DFT results

| crystal | space group | method | result |
|---|---|---|---|
| monoclinic Au4Sn2Sb | P21/m | DFT-r2SCAN | plasma frequency ωp 5.04 eV; rms band velocity at the Fermi level 6.90 ×10⁵ m/s; ρλ 14.6 ×10⁻¹⁶ Ω m²; minimum plasma energy ħω_p 4.55 eV; maximum plasma energy ħω_p 5.80 eV; electrical resistivity times electron mean free path (ρ·λ) for transport along the best axis 10.9 ×10⁻¹⁶ Ω m² |
| cubic Ta3CuAl2C | Fd-3m | DFT-r2SCAN | average Bader charge of Ta 0.91 e; average Bader charge of Cu -2.00 e; average Bader charge of Al 0.67 e; average Bader charge of C -2.09 e |
| trigonal Y2NiGa3 | P3m1 | DFT-r2SCAN | per-atom electron population of the occupied Ga(4p) states 2.3; occupied Ga 4p band centre relative to EF -2.53 eV |
| triclinic C10H13Cl3S2Se | P-1 | r2SCAN+rVV10 | E(VB) − E(VB−1) 0.26 eV |